Simulation summary

Compound & System & Theory & Remark & Reaction energy ΔE for V_O (charge 0) + ½N2 → filled site (charge -1) with EF at the conduction band minimum (negative if favourable) [eV] & Reaction energy ΔE for V_O (charge +2) + ½N2 → filled site (charge -1) with EF at the conduction band minimum (negative if favourable) [eV] \\
\hline
O-site N dopant in a-InGaZnO4 & O site with d(O–Ga) = 1.83 Å and d(O–Zn) = 1.93, 1.96 Å in the defect-free cell & DD-PBE0 & a learned potential made the glass; not checked against measurements, and a related check on crystals missed; one site in one model & -0.09 & -0.27 \\